Calculated properties

| Compound | Symmetry | Case | Theory | Remark | Result |
|---|---|---|---|---|---|
| Sr2ZrSnO6 | Fm-3m, no. 225 | with the lattice vectors of Ba2ZrSnO6 | PBEsol | without LO-TO splitting | maximum zone-center phonon frequency (no LO-TO splitting) 778 cm^-1 |
| La2MoN2O2 | P-6m2, no. 187 | at 10 gigapascals | PBEsol | - | volume per atom 14.0 Å3/atom |